DFT results

We ran r2SCAN meta-GGA on a neutral O vacancy in IrO2 in Pa-3 (O-rich) and found that its unrelaxed defect formation energy is 4.26 eV and its ΔM_tot is -2 Bohr magnetons.